Calculated properties

α-cristobalite SiO2(101) with single silanols (one OH per surface Si) at 4.9 per nm², reaction O-VCl3* + H2O → O-VCl2(OH)* + HCl (co-reactant's ligand exchange; following O-H* + VCl4 → O-VCl3* + HCl; the grafted V is bonded to one O and one OH of the surface), 1.63 nm² cell by transition-state theory on HSE06-D3(BJ)//r2SCAN+rVV10 with a CCSD(T) cluster correction (remark: r2SCAN+rVV10 missed its lab check on barriers; the products lie above the transition state) => log10 of the rate constant of crossing the barrier in s⁻¹ (from the adsorbed state, 400 °C) 6.8
β-Si3N4(0001) with 6.0 OH and 6.0 NH per nm², etch step (*N)2(*NH)SiF + HF(g) + HF(g) → (*N)2SiF2···*NH2 + HF(g) (HF adding across the Si-N back bond (to *NH), with a second HF as the proton's relay), 1.50 nm² cell by transition-state theory on r2SCAN+rVV10 (remark: this method missed its lab check on barriers; a higher saddle may lie on the way; the products lie above the transition state; the surface is metastable, as it has a lower form) => log10 of the rate constant of crossing the barrier in s⁻¹ (from the adsorbed state, 25 °C) -1.1, log10 of the rate constant of crossing the barrier in s⁻¹ (from the adsorbed state, 250 °C) 4.4